Task: estimate the r2SCAN result for a Ga atom (bonded to 4 O; 3.85 Å from the defect) at an O vacancy holding one H (charge +1; as H on metal; the missing O was bonded to 3 In and 1 Zn; nearest metals In at 2.1 Å, In at 2.3 Å, In at 2.4 Å, Zn at 2.4 Å and Zn at 3.0 Å) in amorphous InGaZnO4 (remark: such values missed their lab check; a learned potential made the glass).
Answer: ⁷¹Ga quadrupolar coupling constant C_Q -12.2 MHz and asymmetry η_Q of the quadrupole coupling tensor 0.59